tetragonal SiGe<sub>9</sub> (space group No. 119) / DFT-r2SCAN / calculated band gap 0.56 eV
tetragonal In<sub>2</sub>SeCl<sub>4</sub> (space group No. 139) / DFT (LDA) / calculated band gap 0.83 eV
Nb3AlCN (space group P-3m1) / DFT-HSE06 / calculated band gap 0.00 eV
tetragonal Hf<sub>2</sub>Ir (space group No. 123) / LDA+SOC / calculated band gap 0.00 eV
triclinic Sn<sub>4</sub>S<sub>6</sub>TeSe (space group No. 1) / M06-HF / calculated band gap 5.42 eV
Cs2ThCl4IBr (space group Cm) / DFT-HSE06 / calculated band gap 5.34 eV
rhombohedral aluminum monotelluride (AlTe) (space group No. 166), initial symmetry R-3m / rev-vdW-DF2 / calculated band gap 0.91 eV
half-Heusler NbFeBi (space group F-43m) / DFT-HSE06 / calculated band gap 1.43 eV
Al3InS6 (space group Cm) / WC / calculated band gap 2.24 eV
rhombohedral In<sub>3</sub>Ga<sub>4</sub>P<sub>6</sub>As (space group No. 160), cell parameters taken from In<sub>3</sub>Al<sub>4</sub>P<sub>6</sub>As / DFT-HSE06 / calculated band gap 1.51 eV
orthorhombic Mg<sub>2</sub>Cd<sub>2</sub>STe<sub>3</sub> (space group No. 25) / PBEsol0+SOC / calculated band gap 2.40 eV
trigonal CaAl<sub>2</sub>C<sub>2</sub> (space group No. 164) / optB88-vdW / calculated band gap 0.83 eV